1. Mg2ZnO3 (space group P-3m1): DFT-r2SCAN B_0 175 GPa